Calculated properties

* monoclinic gadolinium zinc titanium oxide (Gd2ZnTiO6) (P2_1/c): HSE06, on the structure from r²SCAN+U electronic permittivity 4.62
* Li2Ti12O25 (P1): HSE06 electronic permittivity 4.39, lowest optical vibration at Γ -44 cm⁻¹, highest vibration at Γ, with the longitudinal shift 1022 cm⁻¹
* rhombohedral Na4MgInP3O12 (R3c): HSE06 electronic permittivity 2.47, lowest optical vibration at Γ 78 cm⁻¹, highest vibration at Γ, with the longitudinal shift 1218 cm⁻¹
* orthorhombic Bi24Sb2O41 (P222): r2SCAN electronic permittivity 5.59, lowest optical vibration at Γ 23 cm⁻¹, highest vibration at Γ, with the longitudinal shift 716 cm⁻¹, mean frequency of the polar vibrations 46 cm⁻¹
* triclinic sodium niobium oxide (Na3Nb4O12) (P1): HSE06, on the structure from r²SCAN electronic permittivity 4.79
* weberite-type TaDy3O7 (C222_1): r²SCAN0 electronic permittivity 3.84, lowest optical vibration at Γ 75 cm⁻¹, highest vibration at Γ, with the longitudinal shift 924 cm⁻¹
* Mn2FeTaO6 (R3): HSE06, on the structure from r²SCAN+U electronic permittivity 5.03
* tetragonal potassium tetraoxorhenate(VII) (I4_1/a): HSE06 electronic permittivity 2.47, lowest optical vibration at Γ 54 cm⁻¹, highest vibration at Γ, with the longitudinal shift 1029 cm⁻¹
* ilmenite potassium metaantimonate: r²SCANh electronic permittivity 2.92, lowest optical vibration at Γ 133 cm⁻¹, highest vibration at Γ, with the longitudinal shift 689 cm⁻¹
* VO (Pmmn): HSE06, on the structure from r²SCAN electronic permittivity 5.76
* orthorhombic ordered Mg0.5Zn0.5S (Pna2_1): r²SCANh electronic permittivity 4.32, lowest optical vibration at Γ 76 cm⁻¹, highest vibration at Γ, with the longitudinal shift 410 cm⁻¹
* orthorhombic sodium gadolinium titanium oxide (NaGdTiO4) (Pbcm): HSE06, on the structure from r²SCAN+U electronic permittivity 3.87
* cubic copper(I) tetracyanoborate (P-43m): r2SCAN electronic permittivity 3.14
* TiV15O24 (P1): PBEsol+U electronic permittivity 11.56, lowest optical vibration at Γ 120 cm⁻¹, highest vibration at Γ, with the longitudinal shift 657 cm⁻¹, lowest polar vibration 120 cm⁻¹, static birefringence 1.67
* rhombohedral sodium azide (R-3m): r²SCANh electronic permittivity 2.25, lowest optical vibration at Γ 122 cm⁻¹, highest vibration at Γ, with the longitudinal shift 2309 cm⁻¹ [measured: electronic permittivity 2.2]
* CuPt-ordered InGaAs2 (R3m): HSEsol electronic permittivity 11.77, lowest optical vibration at Γ 53 cm⁻¹, highest vibration at Γ, with the longitudinal shift 277 cm⁻¹
* triclinic HgAg2GeTeS3 (P1): r²SCANh electronic permittivity 7.54, lowest optical vibration at Γ 20 cm⁻¹, highest vibration at Γ, with the longitudinal shift 385 cm⁻¹
* aluminium nitride: r²SCANh electronic permittivity 4.09, lowest optical vibration at Γ 253 cm⁻¹, highest vibration at Γ, with the longitudinal shift 937 cm⁻¹ [measured: electronic permittivity 4.6]
* CaNb2O4 (Pbcm): r2SCAN electronic permittivity 7.91, lowest optical vibration at Γ 48 cm⁻¹, highest vibration at Γ, with the longitudinal shift 716 cm⁻¹, mean frequency of the polar vibrations 285 cm⁻¹
* Mg4Se3S (R3m): r2SCAN electronic permittivity 4.14
* SrTeO4 (Pbcn): HSE06 electronic permittivity 2.98, lowest optical vibration at Γ 51 cm⁻¹, highest vibration at Γ, with the longitudinal shift 810 cm⁻¹
* tetragonal CuBa2Ge2O7 (P-42_1m): HSE06, on the structure from r²SCAN+U electronic permittivity 3.10
* thortveitite (scandium pyrosilicate) (C2/m): r2SCAN electronic permittivity 3.33, lowest optical vibration at Γ 139 cm⁻¹, highest vibration at Γ, with the longitudinal shift 1226 cm⁻¹, mean frequency of the polar vibrations 323 cm⁻¹
* trigonal Pb2TeBr2 (P-3m1): HSEsol electronic permittivity 7.28, lowest optical vibration 41 cm⁻¹, top vibration frequency 137.3 cm⁻¹
* orthorhombic perovskite calcium zirconium trioxide: PBE0 electronic permittivity 3.99, lowest optical vibration at Γ 89 cm⁻¹, highest vibration at Γ, with the longitudinal shift 783 cm⁻¹, mean frequency of the polar vibrations 133 cm⁻¹
* lead-tin yellow type I (Pb2SnO4) (P4_2/mbc): r2SCAN electronic permittivity 4.84, lowest optical vibration at Γ 35 cm⁻¹, highest vibration at Γ, with the longitudinal shift 615 cm⁻¹, mean frequency of the polar vibrations 123 cm⁻¹
* monoclinic ordered Mg0.5Hg0.5Te0.25Se0.75 (C2): HSEsol electronic permittivity 6.54, lowest optical vibration at Γ 30 cm⁻¹, highest vibration at Γ, with the longitudinal shift 311 cm⁻¹
* tetragonal magnesium beryllium tin arsenide (MgBeSn2As4) (I-4): B3LYP electronic permittivity 10.75, lowest optical vibration at Γ 81 cm⁻¹, highest vibration at Γ, with the longitudinal shift 462 cm⁻¹
* orthorhombic radium cobalt oxide (Ra2CoO3) (Immm): HSE06, on the structure from r²SCAN+rVV10 electronic permittivity 4.33
* Mo2O4(P2O7) (Pnma): r²SCAN+U electronic permittivity 3.20, lowest optical vibration 11 cm⁻¹, highest vibration at Γ, with the longitudinal shift 1310 cm⁻¹, width of negative permittivity between 770 and 1250 cm⁻¹ 12.5 cm⁻¹
* NaNi4(CO3)3(OH)3·3H2O (P63): HSE06, on the structure from r²SCAN+U electronic permittivity 2.77
* triclinic Fe3Na5Sb2O10 (P1): HSE06, on the structure from r²SCAN+U electronic permittivity 3.67